| Formula | Case | Theory | Remark | Result |
|---|---|---|---|---|
| Mg substituting for Al at the coincidence interface of Al-terminated θ-CuAl2(001) with TiN(001) | one solute atom per 0.72 nm², matched at 1:4 surface cells, rotated by 0°, TiN strained by 0.3% and 0.3% | PBEsol | the same calculation in r2SCAN missed its lab check; an idealized interface, with no sites tried inside the TiN | change in Griffith work of interfacial separation per solute atom (Rice-Wang, negative if embrittling), solute on the CuAl₂ fracture surface -0.34 eV |
| Re at the coincidence interface of Mo(110) with β-Si3N4(0001) | one solute atom per 1.05 nm², matched at 15:2 surface cells, rotated by 19.5°, Si3N4 strained by 3.6% and 1.5% | RPBE | the same calculation in r2SCAN missed its lab check; an idealized interface, with no sites tried inside the Si3N4; the fracture surfaces are metastable; the parted face has a broken bond, near which the guest sits; includes a transfer of charge that parted faces wouldn't have | change in Griffith work of interfacial separation per solute atom (Rice-Wang, negative if embrittling), solute on the Si₃N₄ fracture surface 0.98 eV |
| Cl segregated at the Σ5 (210)[001] symmetric tilt grain boundary in fcc Au | A = 0.76 nm² per solute | r2SCAN | only its sign was checked against measurements | Rice-Wang change in work of separation per solute atom, solute at its most stable site on either fracture surface (negative if embrittling) -1.74 eV; areal change in separation energy caused by the solute, for the most favorable site on either fracture surface -0.37 J m⁻² |
| N-doped Σ7 (321)[1̄11] symmetric tilt grain boundary in bcc W | A = 0.94 nm² per solute | r2SCAN | only its sign was checked against measurements | Rice-Wang change in work of separation per solute atom, solute at its most stable site on either fracture surface (negative if embrittling) -1.22 eV; areal change in separation energy caused by the solute, for the most favorable site on either fracture surface -0.21 J m⁻² |
| Co on the Al site at the coincidence interface between IrAl(110) and O-terminated α-quartz SiO₂(0001) | area per solute 1.27 nm², supercell with 10:6 surface cells, rotation angle 0°, in-plane strains in SiO₂ of 1.4% and -0.6% | r2SCAN | this method missed its lab check; an idealized interface, with no sites tried inside the SiO2; the partner has distorted; the host has moments that may be an artifact; the conductor would break within itself first; the fracture surfaces are metastable; the bare oxygen-rich face may have a lower form | change in Griffith work of interfacial separation per solute atom (Rice-Wang, negative if embrittling), solute on the IrAl fracture surface -0.47 eV; W_sep(segregated) − W_sep(clean) per unit area, solute on the IrAl fracture surface -0.06 J m⁻² |
| Cu substituting for Al at the coincidence interface of Al₃Sc(111) with N-terminated WC-type TaN(0001) | area per solute 0.87 nm², supercell with 1:4 surface cells, rotation angle 0°, in-plane strains in TaN of -1.6% and -1.6% | PBEsol | the same calculation in r2SCAN missed its lab check; an idealized interface, with no sites tried inside the TaN; the conductor would break within itself first; the fracture surfaces are metastable | change in Griffith work of interfacial separation per solute atom (Rice-Wang, negative if embrittling), solute on the Al₃Sc fracture surface 0.38 eV |
| Mn at the Σ13 (510)[001] symmetric tilt grain boundary in bcc Mo | A = 0.76 nm² per solute | r2SCAN | only its sign was checked against measurements | Rice-Wang change in work of separation per solute atom, solute at its most stable site on either fracture surface (negative if embrittling) -0.98 eV; areal change in separation energy caused by the solute, for the most favorable site on either fracture surface -0.21 J m⁻² |
| Ca at the coincidence-site interface joining Mo(001) to TiN(001) | area per solute 0.79 nm², supercell with 8:9 surface cells, rotation angle 45°, in-plane strains in TiN of -0.7% and -0.7% | RPBE | the same calculation in r2SCAN missed its lab check; an idealized interface, with no sites tried inside the TiN | change in Griffith work of interfacial separation per solute atom (Rice-Wang, negative if embrittling), solute on the TiN fracture surface 0.50 eV |
| Sn_Co substitutional defect at the coincidence interface of CoSi₂(111) terminated by Si and two graphene layers | one solute per 1.10 nm² of interface, 3:7 surface-cell match, rotation angle 10.9°, graphene under 0.1% and 0.1% in-plane strain | r2SCAN+rVV10 | the same calculation in r2SCAN missed its lab check; an idealized interface, with no sites tried inside the graphene | change in Griffith work of interfacial separation per solute atom (Rice-Wang, negative if embrittling), solute on the CoSi₂ fracture surface -0.32 eV; W_sep(segregated) − W_sep(clean) per unit area, solute on the CoSi₂ fracture surface -0.05 J m⁻² |
| Ni atom at the Mo/Ta coincidence interface with Mo(110) ∥ bcc Ta(110) | solute coverage 1 atom per 0.63 nm², 9:8 coincidence cell, 19.5° rotation, Ta strained 1.1% and 1.1% | PBEsol | the same calculation in r2SCAN missed its lab check; an idealized interface, with no sites tried inside the Ta; an atom of the conductor has entered the other material | Rice-Wang ΔW_sep per solute, solute retained on the cleaved Ta surface (< 0 embrittling) -0.87 eV |
| Mn substituting for W at the coincidence interface of tetragonal WSi₂(110) with Si-terminated 3C-SiC(111) | area per solute 0.71 nm², supercell with 4:9 surface cells, rotation angle 0.2°, in-plane strains in SiC of -1.7% and -2.5% | PBEsol | the same calculation in r2SCAN missed its lab check; an idealized interface, with no sites tried inside the SiC | change in Griffith work of interfacial separation per solute atom (Rice-Wang, negative if embrittling), solute on the WSi₂ fracture surface 0.13 eV |
| Ti at the Σ13 (510)[001] symmetric tilt grain boundary in fcc Al | A = 1.22 nm² per solute | PBEsol | only its sign in r2SCAN was checked against measurements; may depend on the cell's size | Rice-Wang change in work of separation per solute atom, solute at its most stable site on either fracture surface (negative if embrittling) 0.31 eV |
| B substituting for Si at the coincidence interface of C54 TiSi₂(001) with N-terminated wurtzite AlN(0001̄) | 1 solute per 0.79 nm², 4:9 surface-cell coincidence, twist 0.1°, AlN strain 2.5% and 1.9%, axes set so that a < b < c | r2SCAN | this method missed its lab check; an idealized interface, with no sites tried inside the AlN; a lower, rearranged form isn't counted; the conductor would break within itself first; the fracture surfaces are metastable | change in Griffith work of interfacial separation per solute atom (Rice-Wang, negative if embrittling), solute on the TiSi₂ fracture surface 0.01 eV; W_sep(segregated) − W_sep(clean) per unit area, solute on the TiSi₂ fracture surface 0.00 J m⁻² |
| Al-site Ta at the symmetric tilt grain boundary with (112) boundary plane and [11̄0] tilt axis in θ-CuAl₂ | A = 0.83 nm² per solute | RPBE | not checked against measurements; the fracture surfaces are metastable | solute-induced change in the work of separation per solute atom in the Rice-Wang model, solute staying where cleavage leaves it (negative = embrittling) 1.69 eV |
| fcc Ir Σ9 (114)[11̄0] symmetrical tilt grain boundary with Mg impurity | A = 1.25 nm² per solute | r2SCAN | only its sign was checked against measurements; the parted cell's thin grains changed as it relaxed | solute-induced change in the work of separation per solute atom in the Rice-Wang model, solute staying where cleavage leaves it (negative = embrittling) 0.01 eV; change in the Griffith work of interfacial separation due to the solute (solute left at the site where cleavage finds it) 0.00 J m⁻² |
| B interstitial at the coincidence-lattice interface between tetragonal-phase MoSi₂(110) and Ti(0001) | solute coverage 1 atom per 0.71 nm², 4:9 coincidence cell, 0.1° rotation, Ti strained 2.8% and 2.5% | PBEsol | the same calculation in r2SCAN missed its lab check; an idealized interface, with no sites tried inside the Ti; a lower, rearranged form isn't counted; the conductor would break within itself first | Rice-Wang ΔW_sep per solute, solute retained on the cleaved Ti surface (< 0 embrittling) -0.12 eV |
| Ru replacing Ni at the Σ5 (210) symmetric tilt boundary about [001] in fluorite-structured NiSi₂ | A = 1.30 nm² per solute | RPBE | not checked against measurements; the cut leaves faces that lie above the crystal's plain ones | solute-induced change in the work of separation per solute atom in the Rice-Wang model, solute staying where cleavage leaves it (negative = embrittling) 0.74 eV |
| V segregated at the Σ5 (210)[001] symmetric tilt grain boundary in fcc Cu | A = 0.86 nm² per solute | PBEsol | only its sign in r2SCAN was checked against measurements | solute-induced change in the work of separation per solute atom in the Rice-Wang model, solute staying where cleavage leaves it (negative = embrittling) 0.65 eV |
| Zr substituting for Al at the Σ5 (310)[001] symmetric tilt grain boundary in RhAl with the CsCl structure | A = 0.84 nm² per solute | r2SCAN | not checked against measurements | Rice-Wang change in work of separation per solute atom, solute at its most stable site on either fracture surface (negative if embrittling) 0.15 eV; areal change in separation energy caused by the solute, for the most favorable site on either fracture surface 0.03 J m⁻²; FS segregation energy of the solute from a substitutional site in bulk RhAl, minimum-energy site on either fracture surface (negative = bound) -1.05 eV |
| Rh at the Cu(111)/TiN(111) coincidence interface with N-terminated TiN | area per solute 0.66 nm², supercell with 4:3 surface cells, rotation angle 30°, in-plane strains in TiN of -2.4% and -2.4% | r2SCAN | this method missed its lab check; an idealized interface, with no sites tried inside the TiN | change in Griffith work of interfacial separation per solute atom (Rice-Wang, negative if embrittling), solute on the TiN fracture surface 0.76 eV; W_sep(segregated) − W_sep(clean) per unit area, solute on the TiN fracture surface 0.18 J m⁻² |
| interfacial Ag at coincident Ru(0001)/3C-SiC(111) (Si-terminated) | area per solute 0.76 nm², supercell with 4:3 surface cells, rotation angle 30°, in-plane strains in SiC of 1.4% and 1.4% | RPBE | the same calculation in r2SCAN missed its lab check; an idealized interface, with no sites tried inside the SiC | Rice-Wang ΔW_sep per solute, solute retained on the cleaved Ru surface (< 0 embrittling) -0.76 eV |
| Re at the coincidence interface of Mo(110) with two sheets of graphene | one solute per 1.12 nm² of interface, 16:22 surface-cell match, rotation angle 6.2°, graphene under -0.1% and -2.6% in-plane strain | rev-vdW-DF2 | the same calculation in r2SCAN missed its lab check; an idealized interface, with no sites tried inside the graphene | Rice-Wang ΔW_sep per solute, solute retained on the cleaved Mo surface (< 0 embrittling) 0.02 eV |
| Mg at the Mo/TaN coincidence phase boundary, (110) plane of Mo against the Ta-terminated (0001) plane of WC-type TaN | area per solute 1.05 nm², supercell with 15:14 surface cells, rotation angle 0.4°, in-plane strains in TaN of 1.4% and -0.7% | RPBE | the same calculation in r2SCAN missed its lab check; an idealized interface, with no sites tried inside the TaN | change in Griffith work of interfacial separation per solute atom (Rice-Wang, negative if embrittling), solute on the TaN fracture surface -1.42 eV |
| N at the coincidence interface of Rh(111) with bcc Ta(110) | one solute atom per 0.75 nm², matched at 6:5 surface cells, rotated by 19.5°, Ta strained by -0.4% and -2.4% | RPBE | the same calculation in r2SCAN missed its lab check; an idealized interface, with no sites tried inside the Ta; the conductor would break within itself first | Rice-Wang ΔW_sep per solute, solute retained on the cleaved Rh surface (< 0 embrittling) 1.31 eV |